orthorhombic Sr₃ZnO₄ in Cmmm, (0 1 0) facet, top layer SrZnO₂, then O and, on the other side, top layer O, then 2 Sr / DFT-r2SCAN / mean direction-averaged surface stress (tensile positive) 0.9 N/m
rhombohedral Ba₈Bi₁₀O₂₇ in R3̄, (011̄2) facet, top layer O, then O and BaBi and, on the other side, top layer 2 O, then BaBi / DFT-r2SCAN / mean direction-averaged surface stress (tensile positive) 0.7 N/m